DFT results

C-type Sc2O3, Al atom occupying a Sc lattice site paired with a missing Sc atom, q = 0, point group C1 by HSE06 at r2SCAN's lattice → interatomic distance d_Al–O from the defect Al, averaged over 2 adjacent O atoms 1.815 Å, O-O bond distance at the defect site 1.306 Å